Computed values

SnGe4STe4 (Cm), neutral Ge vacancy (next to 3 Te), 30-atom cell by DFT (PBE) => calculated largest energy gap near the Fermi level 0.597 eV, calculated energy gap between occupied and unoccupied states 0.000 eV
(10-11) Al2S3 surface (#167), 7.5 Å slab by DFT (PBEsol) => electron affinity χ 4.24 eV
GaTeCl (#58), nanosheet, 1L by PBE0@PBE => electron affinity χ 3.58 eV
ScInGa2O6 (#156), neutral v_O (next to 1 Ga and 3 In), 30-site supercell, all Δμ = 0 relative to the elemental phases by DFT (PBE) (remark: doubtful: it includes the strain energy of another functional's geometry) => defect formation enthalpy ΔH_f 4.20 eV
(010) ordered NbAs0.5P0.5 surface (#44), 3.4 Å slab by revPBE (remark: doubtful: the gap is so narrow that the bands may be crossed or inverted) => calculated electronic band gap 0.05 eV
PtPdSi2 (Pmc21), (010) surface, 17.8 Å film by r²SCAN+SOC (remark: doubtful: it includes the strain energy of another functional's geometry) => E_surf 2.10 J/m2
GeTi2VO8 (#35), neutral Ge_Ti (site 1 of 2), 24 atoms/cell by HSE03 => calculated energy gap between occupied and unoccupied states 2.529 eV, total magnetization of the cell 2 μB, maximum spin magnetic moment on a single atom 0.986 μB
Ta2PdS6 (#12), nanosheet, 1L by DFT (LDA) (remark: doubtful: the k-mesh, or the interpolation on it, may be too coarse) => DOS within ~0.2 eV of E_F 0.153 states/eV per atom
C11b Hf2Cu, Ni_Cu, 1-in-9 doping, with -0.8% equibiaxial strain parallel to (001) by DFT (PBEsol) => DOS within ~0.4 eV of E_F 0.568 states/eV per atom
NbWSe4 (#187), neutral v_W, 24 atoms/cell by rVV10 => DOS within ~0.4 eV of E_F 0.749 states/eV per atom
Ga5AlP6 (#156), Zn_Ga (site 3 of 5), substituted fraction x = 1/15 by WC => calculated largest energy gap near the Fermi level 1.212 eV, calculated energy gap between occupied and unoccupied states 0.000 eV
ZrSnSSe3, sheet by DFT (PBE) => DOS within ~0.4 eV of E_F 0.175 states/eV per atom
wurtzite InP (P63mc), (10-10) surface, 7.3 Å film by revPBE+D3(BJ) => electron affinity χ 3.77 eV; vs experimental value: InP (F-43m): electron affinity = 4.5 eV
Sr2TiNbO6 (#123), Co_Ti, substituted fraction x = 1/4 by DFT (LDA) (remark: doubtful) => DOS spin polarization near E_F -11.83 %
Ge2Bi3SbTe8 (#6), nanosheet, 1L by HSE06@PBE => ionization energy 5.31 eV
ordered Zr0.25Ti0.75O2 (#6), neutral Ti_i, 24-site supercell, all Δμ = 0 relative to the elemental phases by DFT (PBE) (remark: doubtful: it includes the strain energy of another functional's geometry) => defect formation enthalpy ΔH_f 0.67 eV
TiBiScRuO6 (#146) by DFT (PBE) (remark: doubtful: it includes the strain energy of another functional's geometry) => mixing energy relative to TiBiSc2O6 and TiBiRu2O6 in the R3 structure -8.722 meV per atom
Cd3ZnS2Se2 (#156), Ag_Zn, substituted fraction x = 1/4 by LAK (remark: doubtful: it includes the strain energy of another functional's geometry) => substitution energy E_sub 2.08 eV
(001) HfNF surface (#2), 15.9 Å slab by PET-MAD-S 1.6 (machine-learned potential) => E_surf 1.34 J/m2
FeB4 (Pnnm), (010) surface, 5.3 Å film by DFT (PBEsol) (remark: doubtful) => ⟨d_NN⟩ 1.728 Å, film thickness measured between the outermost atomic centers 4.635 Å, closest atom–atom distance 1.619 Å
(11-20) wurtzite AgBr surface, 8.7 Å slab by DFT (PBE) (remark: doubtful: it includes the strain energy of another functional's geometry) => E_surf 0.08 J/m2
HfTiBN (R3m) by MS2 (remark: doubtful: it includes the strain energy of another functional's geometry) => E_f -1.17 eV/atom
Hf2P3I3 (#6), nanosheet, 1L by DFT (PBE) (remark: doubtful: it includes the strain energy of another functional's geometry) => E_f -0.44 eV/atom
BaTeS2 (#113) by HSE06@PBE => calculated smallest direct gap 2.001 eV